Simulation summary

WMo3SSe7 in P3m1, neutral interstitial selenium (Se(i)), 36-atom supercell / GW (G0W0@PBEsol) / theoretical widest gap near the Fermi level: 0.750 eV / theoretical gap between filled and empty levels: 0.750 eV
Li5AuO4 in C2/m, S substituting for O, 1 in 16 / r2SCAN+rVV10 / theoretical widest gap near the Fermi level: 2.255 eV / theoretical gap between filled and empty levels: 2.255 eV
MgCd5Se2Te4 in P3m1 / r2SCAN meta-GGA / theoretical widest gap near the Fermi level: 0.915 eV / theoretical gap between filled and empty levels: 0.915 eV
HfSnPt2Se8 in P2/m, In substituting for Hf, 1 in 4 / HSE06+D3(BJ) / theoretical widest gap near the Fermi level: 0.313 eV / theoretical gap between filled and empty levels: 0.000 eV
Cr3Mn3O8 in C2/m, tantalum substitutional on chromium (TaCr) (site 1 of 2), 1-in-6 replacement / PBEsol+U (remark: not the ground state) / theoretical widest gap near the Fermi level: 0.387 eV / theoretical gap between filled and empty levels: 0.387 eV
quadruple perovskite CaCu3Mn4O12 in Im-3 / HSE06 hybrid DFT (remark: doubtful) / theoretical widest gap near the Fermi level: 1.229 eV / theoretical gap between filled and empty levels: 1.229 eV / largest spin moment on one atom: 2.906 μB
TaO2F in Imma, neutral F vacancy, 32-atom cell / DFT (PBEsol) / theoretical widest gap near the Fermi level: 2.570 eV / theoretical gap between filled and empty levels: 0.000 eV [experiment: undoped TaO2F (Pm-3m): optical gap 4.1 eV (powder, diffuse reflectance)]
Hf2SnS4Se2 in P3m1, neutral Se-on-S antisite (site 4 of 4), 36-atom cell / GAM / theoretical widest gap near the Fermi level: 0.535 eV / theoretical gap between filled and empty levels: 0.535 eV